First-principles data

amorphous In-Ga-Zn oxide (In:Ga:Zn = 1:4:1), In atom (bonded to 5 O; to 6 O without the defect; 2.60 Å from the defect) at an O vacancy (charge +2; the missing O was bonded to 1 In, 1 Ga and 1 Zn; nearest metals Ga at 2.4 Å, Zn at 2.6 Å, In at 2.6 Å, Ga at 2.8 Å and Ga at 2.9 Å) by HSE06 on r²SCAN geometries (remark: such values missed their lab check, which had only other elements; a learned potential made the glass; the sign means little, as η is near 1) => indium-115 quadrupolar coupling C_Q -204 MHz
amorphous phase of In-Ga-Zn-O with 4:1:1 cation stoichiometry, In atom (bonded to 5 O; to 6 O without the defect; 2.49 Å from the defect) at an O vacancy (charge +2; the missing O was bonded to 4 In; nearest metals In at 2.2 Å, In at 2.5 Å, In at 2.5 Å, In at 2.6 Å and In at 3.1 Å) by r2SCAN meta-GGA (remark: such values missed their lab check, which had only other elements; a learned potential made the glass) => indium-115 quadrupolar coupling C_Q -263 MHz, quadrupolar asymmetry 0.37
non-crystalline In-Ga oxide of metal composition In:Ga = 3:1, In atom (bonded to 5 O; to 6 O without the defect; 3.92 Å from the defect) at an O vacancy holding one H (charge -1; as H on metal; the missing O was bonded to 2 In and 2 Ga; nearest metals Ga at 1.8 Å, In at 2.3 Å, In at 2.6 Å, Ga at 3.4 Å and Ga at 3.5 Å) by LAK on r²SCAN geometries (remark: such values missed their lab check, which had only other elements; a learned potential made the glass; the structure isn't a minimum in HSE06; it may ionize in a larger cell; metals trap two of the electrons, and in HSE06 such forms are almost never as stable as charge +1; includes a lasting rearrangement of the glass) => indium-115 quadrupolar coupling C_Q 285 MHz
amorphous phase of In-Ga-Zn-O with 3:2:1 cation stoichiometry, In atom (bonded to 5 O; to 6 O without the defect; 2.97 Å from the defect) at an O vacancy with two H 2.1 and 4.1 Å away (charge +2; as one H on metal and a hydroxyl; the missing O was bonded to 1 In and 2 Ga; the metals nearest to the vacant site are Ga at 2.4 Å, In at 2.5 Å, Ga at 2.6 Å, In at 3.2 Å and In at 3.3 Å) by LAK on r²SCAN geometries (remark: such values missed their lab check, which had only other elements; a learned potential made the glass) => indium-115 quadrupolar coupling C_Q 180 MHz